First-principles data

We ran GFN1-xTB (tight binding) on Si5C (#119) and found that its V/N is 18 Å³ per atom.
When CaAg5Ga (I-4m2) is calculated with DFT (LDA), the V/N is 18 Å³ per atom.